According to r²SCAN+rVV10, LaCeO2Br2 (P4mm) has an electrons per atom (filled shells, Ce 4f) of 1.2, a band centre from the valence band top (filled shells, Ce 4f) of -0.49 eV, an electrons per atom (filled shells, O 2p) of 4.7, a band centre from the valence band top (filled shells, O 2p) of -4.49 eV, an electrons per atom (filled shells, Br 4p) of 5.4 and a band centre from the valence band top (filled shells, Br 4p) of -4.48 eV.
According to DFT (r2SCAN), Nb2V3Ga (P63/mmc) has an electrons per atom (filled shells, Ga 4p) of 2.5 and a band centre from the Fermi level (filled shells, Ga 4p) of -2.86 eV.
According to DFT (r2SCAN), La2FePt3Si4 (P-4m2) has an electrons per atom (filled shells, Pt 5d) of 8.9, a band centre from the Fermi level (filled shells, Pt 5d) of -4.33 eV, an electrons per atom (filled shells, Si 3p) of 2.9 and a band centre from the Fermi level (filled shells, Si 3p) of -3.69 eV.
According to r²SCAN+rVV10, C4H7NO4 (C2/c) has an electrons per atom (filled shells, C 2p) of 2.4, a band centre from the valence band top (filled shells, C 2p) of -5.17 eV, an electrons per atom (filled shells, H 1s) of 0.6, a band centre from the valence band top (filled shells, H 1s) of -5.97 eV, an electrons per atom (filled shells, O 2p) of 4.7 and a band centre from the valence band top (filled shells, O 2p) of -2.92 eV.
At the r²SCAN+rVV10 level, MgAl2Te4 (P-42m) shows an electrons per atom (filled shells, Al 3p) of 1.8, an electrons per atom (filled shells, Te 5s) of 1.7, a band centre from the valence band top (filled shells, Te 5s) of -10.69 eV, an electrons per atom (filled shells, Te 5p) of 4.6 and a band centre from the valence band top (filled shells, Te 5p) of -2.05 eV.
At the DFT (r2SCAN) level, YCu2Ga (P63/mmc) shows an electrons per atom (filled shells, Ga 4p) of 2.8 and a band centre from the Fermi level (filled shells, Ga 4p) of -2.73 eV.
At the r²SCAN+U level, MnScInF6 (P312) shows an electrons per atom (filled shells, In 5p) of 0.3, a band centre from the valence band top (filled shells, In 5p) of -4.68 eV, an electrons per atom (filled shells, F 2p) of 5.6 and a band centre from the valence band top (filled shells, F 2p) of -4.50 eV.
At the DFT (r2SCAN) level, Sc6AlSb2 (P-62m) shows an electrons per atom (filled shells, Sb 5p) of 4.1 and a band centre from the Fermi level (filled shells, Sb 5p) of -3.40 eV.